Ta₂TiC₃ [No. 164] by DFT (r2SCAN) -> N(E) within ~0.4 eV of EF 0.296 states/eV per atom
Hf₂TiMo₃N₆ [No. 1], V(Hf)⁰ center (site 1 of 2), calculated in a cell of 36 atoms by DFT-PBEsol -> N(E) within ~0.4 eV of EF 0.331 states/eV per atom
TiNb2WAl12 [Cmm2] by DFT (LDA) -> N(E) within ~0.4 eV of EF 0.222 states/eV per atom
Ta₄Pd [No. 2] by DFT (r2SCAN) -> N(E) within ~0.4 eV of EF 0.813 states/eV per atom, G_Hill 65.73 GPa, polycrystalline Young's modulus (Hill) 178.3 GPa, Poisson's ratio (Hill) 0.357, isotropic aggregate VP 4.317 km s⁻¹, S-wave velocity of the polycrystalline material 2.038 km s⁻¹
NbPd₄ [No. 87] by r²SCAN+SOC -> N(E) within ~0.4 eV of EF 0.717 states/eV per atom
LaTiAlGe2 [I-4m2], neutral Al-on-La antisite, 25-atom cell by r²SCAN+SOC -> N(E) within ~0.4 eV of EF 0.633 states/eV per atom
YCu2Bi2Te2O4 [I4/mmm], neutral Bi vacancy, 33-atom cell by r²SCAN+D3(BJ) -> N(E) within ~0.4 eV of EF 0.367 states/eV per atom
Co2Ni3As2 [Ibam] by DFT-PBEsol -> N(E) within ~0.4 eV of EF 0.863 states/eV per atom
RuNi₂Ga₃ [No. 123] by hybrid DFT (HSE06) -> N(E) within ~0.4 eV of EF 0.267 states/eV per atom
Sc₃Zn₂In [No. 123] by DFT-PBEsol -> N(E) within ~0.4 eV of EF 0.752 states/eV per atom
Ni3In [Pm-3m] by DFT-PBEsol -> N(E) within ~0.4 eV of EF 1.154 states/eV per atom, spin polarization near the Fermi level -26.77 %, largest local magnetic moment (spin contribution) 0.237 Bohr magnetons
Ru₂RhAl₃ [No. 164], V(Ru)⁰ center, calculated in a cell of 36 atoms by HSE12s -> N(E) within ~0.4 eV of EF 0.254 states/eV per atom
Mo₃Se₃I [No. 148], Moᵢ⁰ center, calculated in a cell of 28 atoms by DFT-PBEsol (remark: doubtful: the average over energy may be far from the value at the Fermi level itself, and can even change the other way) -> N(E) within ~0.4 eV of EF 0.354 states/eV per atom
AuSbTe₂ [No. 65], Sb(Te)⁰ center, calculated in a cell of 32 atoms by DFT-PBEsol -> N(E) within ~0.4 eV of EF 0.477 states/eV per atom
Sr₂Zn₃InGe₄ [No. 115], Si(Ge) center (site 3 of 3), doped with 25% silicon by DFT (r2SCAN) -> N(E) within ~0.4 eV of EF 0.204 states/eV per atom
TaTi₃Ru₂Rh₂Co₄Al₄ [No. 42] by DFT-PBEsol -> N(E) within ~0.4 eV of EF 0.685 states/eV per atom, mixing enthalpy with respect to P-4m2 Ti₂RuRhCo₂Al₂ and P-4m2 Ta₂RuRhCo₂Al₂ 0.340 meV per atom
SrRhPF [No. 129], Sb(P) center, substitution level 1/8 by vdW-DF3-opt1 -> N(E) within ~0.4 eV of EF 0.426 states/eV per atom
LiReO₃ [No. 161] by r²SCAN+SOC -> N(E) within ~0.4 eV of EF 0.418 states/eV per atom
NbRhNi₄ [No. 216], Ta(Nb) center, substitution level 1/4 by mBEEF -> N(E) within ~0.4 eV of EF 1.004 states/eV per atom
SrMg₆Ge₂ [No. 123], Bi(Ge) center, substitution level 1/8 by DFT-PBEsol -> N(E) within ~0.4 eV of EF 0.360 states/eV per atom
Mg₂Au₉Zn [No. 123] by DFT (LDA) (remark: doubtful) -> N(E) within ~0.4 eV of EF 0.292 states/eV per atom
SnGeTe [No. 11] by optB88-vdW -> N(E) within ~0.4 eV of EF 0.255 states/eV per atom, mixing enthalpy with respect to Cmcm Sn₂Te and Cmcm Ge₂Te 68.87 meV per atom
Fe2P-type Pt₂Ge by hybrid DFT (HSE06) -> N(E) within ~0.4 eV of EF 0.193 states/eV per atom
Zr₄IrPt [No. 124], V(Ir)⁰ center, calculated in a cell of 24 atoms by DFT (r2SCAN) (remark: doubtful: the average over energy may be far from the value at the Fermi level itself, and can even change the other way) -> N(E) within ~0.4 eV of EF 1.153 states/eV per atom
Mg₄Sn₃ [No. 71], V(Sn)⁰ center (next to 9 Mg and 3 Sn), calculated in a cell of 35 atoms by TM -> N(E) within ~0.4 eV of EF 0.422 states/eV per atom
Hf₂Pt₉Sb [No. 123], V(Pt)⁰ center (site 1 of 4), calculated in a cell of 24 atoms by DFT (r2SCAN) -> N(E) within ~0.4 eV of EF 0.364 states/eV per atom
Ga₄AlN₂AsP₂ [No. 6] by DFT (r2SCAN) -> N(E) within ~0.4 eV of EF 0.066 states/eV per atom, mixing enthalpy with respect to R3m Ga₄AlN₂P₃ and R3m Ga₄AlN₂As₃ 5.130 meV per atom
ZrTi₆N₇ [No. 139] by r²SCAN+rVV10 -> N(E) within ~0.4 eV of EF 0.413 states/eV per atom
TaNb₅Cd₄ [No. 65] by MS-PBEl -> N(E) within ~0.4 eV of EF 0.624 states/eV per atom
Hf₂CoNi₃Si₄ [No. 115], Bi(Si) center (next to 2 Co, 2 Ni and 1 Si), doped with 6.25% bismuth by DFT-PBEsol -> N(E) within ~0.4 eV of EF 0.584 states/eV per atom, spin polarization near the Fermi level -0.81 %, largest local magnetic moment (spin contribution) 0.454 Bohr magnetons
Pb₃Sn₂HgSe₆ [No. 2] by DFT-PBEsol -> N(E) within ~0.4 eV of EF 0.197 states/eV per atom
NaCd₄As₃ [No. 166] by vdW-DF3-opt1 -> N(E) within ~0.4 eV of EF 0.091 states/eV per atom